[HSE06 on r2SCAN geometries] amorphous In-Ga oxide (In:Ga = 1:1), O atom (bonded to 1 In and 2 Ga; 2.84 Å from the defect) at an O vacancy holding one H (charge -1; as H on metal; the missing O was bonded to 1 In and 2 Ga; nearest metals Ga at 2.0 Å, Ga at 2.2 Å, In at 2.3 Å, In at 2.8 Å and In at 3.5 Å) (remark: such values missed their lab check; a learned potential made the glass; metals trap two of the electrons, and in HSE06 such forms are almost never as stable as charge +1; includes a lasting rearrangement of the glass): quadrupole coupling C_Q of ¹⁷O = 5.16 MHz
[harmonic transition-state theory on r2SCAN+rVV10//rev-vdW-DF2] reaction Rh(CH2CHCHCH2)(Cp)* → Rh(CH2CHCHCH)(Cp)* + H* on Rh(111) precovered with 1.9 (Cp) per nm², supercell area of 1.57 nm² (remark: the same calculation in rev-vdW-DF2 missed its lab check on clean surfaces' barriers; an adsorbate's ring lies on the surface, and has nearly left its metal; an adsorbed state may be short-lived; the slab's lower magnetic state isn't used; may be too fast, as any rise to the separated fragments isn't counted): log10 of the forward rate constant in s⁻¹ (200 °C) = 8.9, log10 of the forward rate constant in s⁻¹ (300 °C) = 9.6, log10 of the forward rate constant in s⁻¹ (400 °C) = 10.1
[HSE06] monoclinic ZrO2, C_O–Al_Zr, lowest-energy configuration for each charge state (remark: the supercell may bias an open shell's anisotropy; not checked against measurements): transition level above the valence band top at a hydrostatic volume change of -1.5% (+2/+1) = 3.259 eV, transition level above the valence band top at a hydrostatic volume change of +1.5% (+2/+1) = 3.334 eV, transition level above the valence band top at -2% biaxial strain in the (001) plane (+2/+1) = 3.368 eV, transition level above the valence band top at +2% biaxial strain in the (001) plane (+2/+1) = 3.271 eV, transition level above the valence band top at -1% strain under uniaxial stress along [100] (+2/+1) = 3.330 eV, transition level above the valence band top at +1% strain under uniaxial stress along [100] (+2/+1) = 3.254 eV
[PBEsol] RP-phase Sr4Ti3O10 co-doped with 2 K at the Sr site and 2 Ta at the Ti site per 2 f.u., most stable ordering found, relaxed to zero stress, space group C2, a ≤ b in the undistorted Ruddlesden-Popper cell, single domain at 0 K, clamped lattice (remark: the same calculation in r2SCAN+rVV10 missed its lab check; the Ruddlesden-Popper cell can't hold tilts that may lower it; the cell is polar, so this may be a frozen ferroelectric's response): permittivity between fields of ±1 MV/cm (along a) = 118, polarization induced by 1 MV/cm (along a) = 10.38 μC/cm², energy density stored at 1 MV/cm (along a) = 4.23 J/cm³
[r2SCAN] NbAl3 (space group I4/mmm), P trapped at a vacancy of Al, the lowest of the inequivalent Al sites, P next to 8 Al and 4 Nb, including the vacancy's formation, P taken from PH3 with release of H2, removed Al referred to the pure element (remark: not checked against measurements): solution energy (without zero-point energy) = 0.77 eV, solution energy (with zero-point energy) = 0.57 eV
[HSE06-D3(BJ)//r2SCAN+rVV10] H-terminated Ge(100)-(2×1), one H per dimer atom, etch step (*Ge)2(*GeH)GeF + F(g) → (*Ge)(*GeH)GeF2 + *Ge• (F• breaking the Ge-Ge back bond), 1.28 nm² supercell (remark: this method missed its lab check on barriers; a barrierless path may exist; a lower path may exist; its electronic state is in doubt; semilocal DFT tends to lower or remove radicals' barriers; the etchant has already bound at the start; the saddle may be that of another motion): activation barrier (from the start of the path) = 0.13 eV, transition-state energy (relative to the separated reactants) = -2.42 eV
[harmonic transition-state theory on r2SCAN+rVV10//rev-vdW-DF2] bond-breaking step HCOOH* → CHOH* + oxygen adatom on ruthenium (10-15) with a preadsorbed C2H5 density of 5.9 nm⁻², supercell area of 1.35 nm² (remark: the same calculation in rev-vdW-DF2 missed its lab check on clean surfaces' barriers; the layer rearranges into a higher form than its reference, and a lower one may exist; the layer rearranges into a lower form than its reference; the layer has a lower arrangement that the search missed; the search may have missed a lower arrangement of the layer): log10 of the backward rate constant in s⁻¹ (300 °C, per site at unit coverages) = -1.3
[r2SCAN] Cu (space group Fm-3m), Al-Co pair (Al on Cu's site and Co on Cu's site), separated by 3.57 Å, their lattice sites by 3.57 Å, 4 host atoms adjacent to both, 108-site supercell (remark: this method missed its lab check on indium's pairs in Cu and Ag; a lower filling of the d orbitals may be missing): binding energy (positive if they attract) = 0.008 eV
[LAK on r2SCAN geometries] amorphous In-Ga-Zn-O (In:Ga:Zn = 1:3:6), O atom (bonded to 1 Ga and 3 Zn; 3.26 Å from the defect) at interstitial H (charge -1; as a hydroxyl; nearest metals Zn at 2.6 Å, Zn at 2.6 Å, Zn at 2.6 Å, Ga at 2.7 Å and Zn at 2.7 Å) (remark: such values missed their lab check; a learned potential made the glass; metals trap two of the electrons, and in HSE06 such forms are almost never as stable as charge +1; includes a lasting rearrangement of the glass): quadrupole coupling C_Q of ¹⁷O = 1.13 MHz
[PBE0-D3(BJ) on r2SCAN+rVV10 geometries] amorphous TiO2, one triplet O2 molecule, at one cell's bottleneck, in a ring of 6 Ti and 6 O atoms, centred 1.53 Å from the nearest atom of the undisturbed glass, closest contact O to O 2.27 Å (remark: not checked against measurements; a learned potential made the glass; bonds of the glass change; the search can miss sites where the gas takes an electron or reacts; a lower path may be missing): barrier to permeation (highest point of the easiest path through the glass, relative to the free gas) = 3.53 eV, barrier to diffusion (highest point of the easiest path through the glass, relative to the lowest site) = 2.55 eV
[r2SCAN+rVV10] CaTiO3 perovskite with 2 Nd on Ca sites and 1 calcium vacancy per 8 f.u., lowest-energy configuration found, zero stress, Pmm2, pseudocubic axes a ≤ b ≤ c (remark: not checked against measurements; the perovskite cell's tilts and polarity may come from its cation order; includes local shifts around the defects): mean polar displacement of Ti along a = 0.000 Å, mean polar displacement of Ti along b = 0.000 Å, mean polar displacement of Ti along c = 0.135 Å
[RPBE on r2SCAN geometries] IrO2 (space group P42/mnm), Mo diffusing interstitially (remark: not checked against measurements): migration barrier (along [001]) = 0.35 eV, migration barrier (in all three dimensions) = 1.04 eV, solution energy at the highest saddle (against bulk Mo) = 2.85 eV